DFT results

## amorphous InGaZnO4, O atom (neighbours Ga at 1.85 Å (which has 3 O), Ga at 1.86 Å (6 O), Zn at 1.99 Å (4 O); 3.16 Å from the defect) at an O vacancy holding one H (charge -1; as H on metal; the missing O was bonded to 2 Ga and 1 Zn; nearest metals Ga at 1.5 Å, Ga at 1.5 Å, Zn at 2.0 Å, Zn at 3.8 Å and In at 3.8 Å)
HSE06 on r2SCAN geometries results
remark: such values missed their lab check; a learned potential made the glass; metals trap two of the electrons, and in HSE06 such forms are almost never as stable as charge +1
quadrupole coupling C_Q of ¹⁷O: 3.17 MHz
field-gradient asymmetry η: 0.81

## monoclinic hafnium oxide, Se substituting for O, charge -1, spin 1/2, on the O site with 3 Hf at a mean 2.08 Å, about C1 symmetry, nucleus: Se with 4 Hf at 2.45 to 2.96 Å and 3 O at 2.66 to 2.78 Å, part of the defect, 2.47 Å from the atom with the most spin
DFT-HSE06 results
remark: the isotropic part lacks core polarization; in a test radical the isotropic part was over 25% off the all-electron value
isotropic ⁷⁷Se hyperfine coupling a: -22.1 MHz
axial ⁷⁷Se hyperfine coupling b (A∥ = a + 2b): -1.74 MHz

## TS for B penetration into the Ni/Si-terminated NiSi(010) surface, lattice parameters b < a < c, 1.7 B atoms per nm², connecting the favoured on-surface site and the favoured site in the top 2.15 Å
rev-vdW-DF2 results
height of B above the clean surface's top atoms: -1.04 Å
distance from B to the nearest Ni: 2.01 Å
distance from B to the nearest Si: 2.06 Å
Bader charge of B: -0.79 e

## chlorine-doped 2H-WSe2 (P63/mmc) at a doping concentration of 2.0×10²¹ cm⁻³ (6.25% of Se sites), layered bulk, neutral dopants in a periodic supercell, undoped r2SCAN+rVV10 lattice parameters, without SOC
TASK on r2SCAN+rVV10 geometries results
remark: the same calculation in HSE06 missed its lab check; the sampled k-points may miss some valleys
optical effective mass (undoped host with as many electrons in jellium): 0.636 m_e
unscreened plasma energy (undoped host with as many electrons in jellium): 2.09 eV